Relaxed structures from a DFT study of Ti(CH3)Cl3 adsorbed on Si/Ti-terminated Ti5Si3(0001)

They can include metastable forms and reference structures, such as a clean host or a free molecule. Learned potentials proposed many of the starting structures, and made any amorphous part.

A slab (CCl3H3Si36Ti55, net moment 2 μB), relaxed in rev-vdW-DF2 with the first 48 atoms held:
98
Lattice="12.894 0 0 -6.447 11.1665 0 0 0 25" pbc="T T F"
Si 6.447 0.807 6
Si 2.525 1.458 6
Si 10.369 1.458 6
Ti 0 1.858 6
Ti 4.838 2.793 6
Ti 8.056 2.793 6
Si 0 4.529 6
Si 3.922 5.18 6
Si 8.972 5.18 6
Ti 6.447 5.58 6
Ti -1.609 6.515 6
Ti 1.609 6.515 6
Si 6.447 8.251 6
Si -2.525 8.902 6
Si 2.525 8.902 6
Ti 0 9.303 6
Ti -4.838 10.237 6
Ti 4.838 10.237 6
Ti 4.298 0 7.276
Ti 8.596 0 7.276
Ti -2.149 3.722 7.276
Ti 2.149 3.722 7.276
Ti -4.298 7.444 7.276
Ti 4.298 7.444 7.276
Ti 1.609 0.929 8.552
Ti 11.285 0.929 8.552
Ti 6.447 1.864 8.552
Si 3.922 2.264 8.552
Si 8.972 2.264 8.552
Si 0 2.915 8.552
Ti 4.838 4.651 8.552
Ti 8.056 4.651 8.552
Ti 0 5.586 8.552
Si -2.525 5.987 8.552
Si 2.525 5.987 8.552
Si 6.447 6.637 8.552
Ti -1.609 8.373 8.552
Ti 1.609 8.373 8.552
Ti 6.447 9.308 8.552
Si -3.922 9.709 8.552
Si 3.922 9.709 8.552
Si 0 10.36 8.552
Ti 4.298 0 9.829
Ti 8.596 0 9.829
Ti -2.149 3.722 9.829
Ti 2.149 3.722 9.829
Ti -4.298 7.444 9.829
Ti 4.298 7.444 9.829
Si 6.451 0.78 11.084
Si 10.344 1.468 11.085
Ti 0.007 1.815 11.065
Ti 4.872 2.821 11.065
Ti 8.041 2.808 11.073
Si 9.009 5.201 11.093
Ti 6.454 5.542 11.069
Ti -1.58 6.541 11.069
Ti 1.567 6.532 11.064
Si 6.447 8.208 11.094
Si -2.562 8.924 11.093
Si 2.546 8.919 11.084
Ti -0.006 9.282 11.074
Ti 4.858 10.243 11.074
Ti -4.875 10.25 11.068
Si 2.565 1.473 11.152
Si -0.007 4.487 11.152
Si 3.888 5.208 11.153
Ti 8.596 -0.001 12.536
Ti 2.149 3.722 12.482
Ti 10.724 3.709 12.527
Ti -4.298 7.443 12.529
Ti 4.296 7.471 12.527
Ti -2.125 11.156 12.527
Ti 11.288 0.917 13.454
Ti 6.457 1.872 13.453
Ti 8.051 4.65 13.463
Ti -1.605 8.369 13.461
Ti 1.599 8.378 13.452
Ti 6.449 9.316 13.463
Si 3.96 2.283 13.561
Si -0.003 2.873 13.561
Si -2.513 5.996 13.634
Si 2.49 6.01 13.559
Si 6.45 6.623 13.634
Si -3.935 9.713 13.632
Ti 1.656 0.943 13.668
Si 8.944 2.275 13.672
Ti 4.8 4.686 13.669
Ti -0.01 5.537 13.668
Si 3.946 9.729 13.674
Si 0.006 10.33 13.675
Ti 2.149 3.72 15.443
Cl 1.884 1.338 15.996
Cl 4.342 4.683 15.997
Cl 0.223 5.147 15.996
C 2.147 3.719 17.614
H 2.977 3.095 17.976
H 1.192 3.312 17.975
H 2.273 4.749 17.976

A slab (CCl3H3Si36Ti55, net moment 2.5 μB), relaxed in rev-vdW-DF2 with the first 48 atoms held:
98
Lattice="12.894 0 0 -6.447 11.1665 0 0 0 25" pbc="T T F"
Si 6.447 0.807 6
Si 2.525 1.458 6
Si 10.369 1.458 6
Ti 0 1.858 6
Ti 4.838 2.793 6
Ti 8.056 2.793 6
Si 0 4.529 6
Si 3.922 5.18 6
Si 8.972 5.18 6
Ti 6.447 5.58 6
Ti -1.609 6.515 6
Ti 1.609 6.515 6
Si 6.447 8.251 6
Si -2.525 8.902 6
Si 2.525 8.902 6
Ti 0 9.303 6
Ti -4.838 10.237 6
Ti 4.838 10.237 6
Ti 4.298 0 7.276
Ti 8.596 0 7.276
Ti -2.149 3.722 7.276
Ti 2.149 3.722 7.276
Ti -4.298 7.444 7.276
Ti 4.298 7.444 7.276
Ti 1.609 0.929 8.552
Ti 11.285 0.929 8.552
Ti 6.447 1.864 8.552
Si 3.922 2.264 8.552
Si 8.972 2.264 8.552
Si 0 2.915 8.552
Ti 4.838 4.651 8.552
Ti 8.056 4.651 8.552
Ti 0 5.586 8.552
Si -2.525 5.987 8.552
Si 2.525 5.987 8.552
Si 6.447 6.637 8.552
Ti -1.609 8.373 8.552
Ti 1.609 8.373 8.552
Ti 6.447 9.308 8.552
Si -3.922 9.709 8.552
Si 3.922 9.709 8.552
Si 0 10.36 8.552
Ti 4.298 0 9.829
Ti 8.596 0 9.829
Ti -2.149 3.722 9.829
Ti 2.149 3.722 9.829
Ti -4.298 7.444 9.829
Ti 4.298 7.444 9.829
Ti 6.441 5.525 11.03
Ti -4.897 10.258 11.034
Si 6.445 0.751 11.097
Si 2.54 1.475 11.078
Si 10.332 1.478 11.104
Ti -0.01 1.843 11.07
Ti 4.856 2.796 11.075
Ti 8.014 2.787 11.059
Si 0.001 4.504 11.086
Si 3.89 5.19 11.08
Si 8.996 5.178 11.142
Ti -1.592 6.537 11.119
Ti 1.589 6.528 11.073
Si 2.554 8.916 11.08
Ti 0.003 9.255 11.059
Ti 4.866 10.257 11.092
Si 6.442 8.196 11.193
Si -2.563 8.938 11.155
Ti 4.283 0.039 12.519
Ti -2.122 3.723 12.535
Ti 2.152 3.717 12.537
Ti -4.263 7.431 12.457
Ti 4.247 7.439 12.526
Ti 2.161 11.137 12.533
Ti 1.572 0.917 13.44
Ti 4.834 4.644 13.44
Ti 11.304 0.914 13.47
Ti 6.451 1.848 13.466
Ti 0.016 5.59 13.46
Si 6.452 6.621 13.458
Ti 1.599 8.363 13.457
Si -3.98 9.738 13.503
Si 8.973 2.26 13.597
Si -0.006 10.34 13.612
Si 3.947 2.285 13.685
Si 0.005 2.886 13.676
Ti 8.08 4.679 13.693
Si -2.501 5.984 13.673
Si 2.495 5.986 13.679
Ti -1.699 8.419 13.707
Si 3.959 9.714 13.684
Ti 6.463 9.204 13.764
H 6.828 4.274 15.175
Ti 8.695 7.128 15.371
C 7.59 4.943 15.754
Cl -2.285 8.748 15.935
Cl 6.905 8.66 16.077
H 8.241 4.254 16.319
H 6.949 5.47 16.474
Cl -3.556 6.412 17.447

A slab (CCl3H3Si36Ti55, net moment 1.9 μB), relaxed in rev-vdW-DF2 with the first 48 atoms held:
98
Lattice="12.894 0 0 -6.447 11.1665 0 0 0 25" pbc="T T F"
Si 6.447 0.807 6
Si 2.525 1.458 6
Si 10.369 1.458 6
Ti 0 1.858 6
Ti 4.838 2.793 6
Ti 8.056 2.793 6
Si 0 4.529 6
Si 3.922 5.18 6
Si 8.972 5.18 6
Ti 6.447 5.58 6
Ti -1.609 6.515 6
Ti 1.609 6.515 6
Si 6.447 8.251 6
Si -2.525 8.902 6
Si 2.525 8.902 6
Ti 0 9.303 6
Ti -4.838 10.237 6
Ti 4.838 10.237 6
Ti 4.298 0 7.276
Ti 8.596 0 7.276
Ti -2.149 3.722 7.276
Ti 2.149 3.722 7.276
Ti -4.298 7.444 7.276
Ti 4.298 7.444 7.276
Ti 1.609 0.929 8.552
Ti 11.285 0.929 8.552
Ti 6.447 1.864 8.552
Si 3.922 2.264 8.552
Si 8.972 2.264 8.552
Si 0 2.915 8.552
Ti 4.838 4.651 8.552
Ti 8.056 4.651 8.552
Ti 0 5.586 8.552
Si -2.525 5.987 8.552
Si 2.525 5.987 8.552
Si 6.447 6.637 8.552
Ti -1.609 8.373 8.552
Ti 1.609 8.373 8.552
Ti 6.447 9.308 8.552
Si -3.922 9.709 8.552
Si 3.922 9.709 8.552
Si 0 10.36 8.552
Ti 4.298 0 9.829
Ti 8.596 0 9.829
Ti -2.149 3.722 9.829
Ti 2.149 3.722 9.829
Ti -4.298 7.444 9.829
Ti 4.298 7.444 9.829
Ti 6.447 5.5 11.027
Si 6.447 0.771 11.084
Si 2.555 1.477 11.096
Si 10.339 1.477 11.097
Ti 0 1.838 11.073
Ti 4.858 2.796 11.063
Ti 8.036 2.796 11.063
Si 0 4.505 11.077
Si 3.885 5.186 11.135
Si 9.009 5.186 11.135
Ti -1.576 6.541 11.065
Ti 1.576 6.541 11.065
Si -2.554 8.929 11.085
Si 2.554 8.929 11.085
Ti 0 9.274 11.074
Ti -4.872 10.257 11.081
Ti 4.872 10.257 11.081
Si 6.447 8.191 11.206
Ti 4.301 0.006 12.537
Ti 8.592 0.005 12.537
Ti -2.123 3.727 12.531
Ti 2.123 3.727 12.531
Ti -4.233 7.448 12.517
Ti 4.234 7.447 12.516
Ti 6.447 1.887 13.436
Si 6.447 6.566 13.38
Ti 1.585 0.909 13.458
Ti 11.309 0.909 13.458
Ti 0 5.549 13.464
Ti -1.619 8.39 13.466
Ti 1.619 8.39 13.466
Si 3.931 2.281 13.628
Si 8.964 2.281 13.627
Si -2.448 6.015 13.644
Si 2.448 6.015 13.644
Si -3.946 9.727 13.645
Si 3.945 9.727 13.645
Si 0 2.869 13.685
Ti 4.768 4.691 13.665
Ti 8.127 4.692 13.666
Si 0 10.336 13.668
Ti 6.447 9.159 13.752
Ti 6.446 6.416 15.9
Cl 4.629 4.947 16.059
Cl 8.264 4.948 16.059
Cl 6.447 8.781 16.155
C 6.449 6.36 18.04
H 5.552 6.898 18.388
H 7.346 6.9 18.387
H 6.449 5.343 18.453

A slab (CCl3H3Si36Ti55, net moment 2.6 μB), relaxed in rev-vdW-DF2 with the first 48 atoms held:
98
Lattice="12.894 0 0 -6.447 11.1665 0 0 0 25" pbc="T T F"
Si 6.447 0.807 6
Si 2.525 1.458 6
Si 10.369 1.458 6
Ti 0 1.858 6
Ti 4.838 2.793 6
Ti 8.056 2.793 6
Si 0 4.529 6
Si 3.922 5.18 6
Si 8.972 5.18 6
Ti 6.447 5.58 6
Ti -1.609 6.515 6
Ti 1.609 6.515 6
Si 6.447 8.251 6
Si -2.525 8.902 6
Si 2.525 8.902 6
Ti 0 9.303 6
Ti -4.838 10.237 6
Ti 4.838 10.237 6
Ti 4.298 0 7.276
Ti 8.596 0 7.276
Ti -2.149 3.722 7.276
Ti 2.149 3.722 7.276
Ti -4.298 7.444 7.276
Ti 4.298 7.444 7.276
Ti 1.609 0.929 8.552
Ti 11.285 0.929 8.552
Ti 6.447 1.864 8.552
Si 3.922 2.264 8.552
Si 8.972 2.264 8.552
Si 0 2.915 8.552
Ti 4.838 4.651 8.552
Ti 8.056 4.651 8.552
Ti 0 5.586 8.552
Si -2.525 5.987 8.552
Si 2.525 5.987 8.552
Si 6.447 6.637 8.552
Ti -1.609 8.373 8.552
Ti 1.609 8.373 8.552
Ti 6.447 9.308 8.552
Si -3.922 9.709 8.552
Si 3.922 9.709 8.552
Si 0 10.36 8.552
Ti 4.298 0 9.829
Ti 8.596 0 9.829
Ti -2.149 3.722 9.829
Ti 2.149 3.722 9.829
Ti -4.298 7.444 9.829
Ti 4.298 7.444 9.829
Ti -0.007 1.843 11.049
Ti -4.937 10.295 11.006
Ti 4.847 10.251 11.049
Si 6.458 0.772 11.072
Si 10.335 1.477 11.112
Ti 4.884 2.808 11.051
Ti 8.031 2.807 11.072
Si 0.003 4.489 11.119
Si 3.911 5.186 11.06
Si 9.007 5.188 11.072
Ti 6.457 5.533 11.051
Ti -1.576 6.537 11.095
Ti 1.599 6.521 11.07
Si 2.561 8.919 11.119
Ti -0.002 9.263 11.095
Si 2.55 1.487 11.164
Si 6.434 8.215 11.164
Si -2.578 8.933 11.209
Ti 8.567 0.007 12.54
Ti 4.361 0.055 12.506
Ti 10.724 3.743 12.54
Ti 2.209 3.753 12.522
Ti 4.301 7.377 12.522
Ti 8.58 7.362 12.506
Si -3.995 9.751 13.277
Ti 11.383 0.872 13.439
Ti 4.824 4.659 13.445
Ti 6.473 1.847 13.461
Si 0.02 2.993 13.527
Ti 8.084 4.637 13.461
Ti 0 5.673 13.457
Ti 1.534 8.33 13.457
Si 3.865 9.653 13.527
Si 4.004 2.312 13.621
Si 6.447 6.543 13.621
Si 8.982 2.259 13.667
Si -2.494 6.011 13.69
Si 2.496 6.003 13.706
Si -0.006 10.321 13.69
Ti 1.686 0.983 13.762
Ti -1.791 8.479 13.831
Ti 6.439 9.215 13.762
H -0.044 1.095 15.016
H 5.477 10.657 15.016
C -6.386 11.131 15.188
Ti -4.428 10.001 15.634
Cl 2.649 1.045 16.125
Cl 6.866 8.35 16.125
Cl -2.392 8.825 16.195
H -6.347 11.109 16.299

A slab (CCl3H3Si36Ti55, net moment 1.8 μB), relaxed in rev-vdW-DF2 with the first 48 atoms held:
98
Lattice="12.894 0 0 -6.447 11.1665 0 0 0 25" pbc="T T F"
Si 6.447 0.807 6
Si 2.525 1.458 6
Si 10.369 1.458 6
Ti 0 1.858 6
Ti 4.838 2.793 6
Ti 8.056 2.793 6
Si 0 4.529 6
Si 3.922 5.18 6
Si 8.972 5.18 6
Ti 6.447 5.58 6
Ti -1.609 6.515 6
Ti 1.609 6.515 6
Si 6.447 8.251 6
Si -2.525 8.902 6
Si 2.525 8.902 6
Ti 0 9.303 6
Ti -4.838 10.237 6
Ti 4.838 10.237 6
Ti 4.298 0 7.276
Ti 8.596 0 7.276
Ti -2.149 3.722 7.276
Ti 2.149 3.722 7.276
Ti -4.298 7.444 7.276
Ti 4.298 7.444 7.276
Ti 1.609 0.929 8.552
Ti 11.285 0.929 8.552
Ti 6.447 1.864 8.552
Si 3.922 2.264 8.552
Si 8.972 2.264 8.552
Si 0 2.915 8.552
Ti 4.838 4.651 8.552
Ti 8.056 4.651 8.552
Ti 0 5.586 8.552
Si -2.525 5.987 8.552
Si 2.525 5.987 8.552
Si 6.447 6.637 8.552
Ti -1.609 8.373 8.552
Ti 1.609 8.373 8.552
Ti 6.447 9.308 8.552
Si -3.922 9.709 8.552
Si 3.922 9.709 8.552
Si 0 10.36 8.552
Ti 4.298 0 9.829
Ti 8.596 0 9.829
Ti -2.149 3.722 9.829
Ti 2.149 3.722 9.829
Ti -4.298 7.444 9.829
Ti 4.298 7.444 9.829
Ti -4.866 10.254 11.036
Si 6.442 0.77 11.084
Si 2.547 1.476 11.072
Ti 0.001 1.828 11.063
Ti 4.863 2.809 11.081
Ti 8.014 2.81 11.056
Si -0.008 4.481 11.115
Si 3.883 5.193 11.085
Si 8.988 5.19 11.072
Ti 6.436 5.544 11.086
Ti -1.596 6.53 11.073
Ti 1.569 6.524 11.073
Si 6.455 8.215 11.112
Si -2.578 8.93 11.134
Ti -0.01 9.267 11.061
Ti 4.902 10.276 11.066
Si 10.343 1.484 11.184
Si 2.565 8.925 11.195
Ti 4.298 0.067 12.517
Ti 8.557 0.053 12.525
Ti 2.164 3.708 12.531
Ti 10.699 3.749 12.539
Ti 4.321 7.374 12.524
Ti 8.574 7.387 12.532
Ti 1.615 0.93 13.444
Si 3.937 9.71 13.394
Ti 6.433 1.879 13.454
Ti 4.814 4.673 13.479
Ti 8.058 4.672 13.462
Ti -0.004 5.621 13.47
Ti -1.542 8.347 13.461
Ti 6.479 9.322 13.519
Si -3.842 9.661 13.471
Si 8.902 2.318 13.635
Si -0.025 2.944 13.565
Si 2.488 5.992 13.64
Si -0.026 10.369 13.597
Si 3.944 2.301 13.707
Si -2.496 6.011 13.697
Si 6.446 6.606 13.704
Ti 1.632 8.41 13.679
Ti 11.213 0.945 13.777
Cl -6.184 11.126 15.193
Ti 3.531 9.837 15.76
Cl 1.598 8.634 16.141
Cl 10.289 0.922 16.21
H 4.632 7.566 16.523
H 5.998 8.726 16.522
C 4.919 8.616 16.698
H 4.715 8.871 17.761
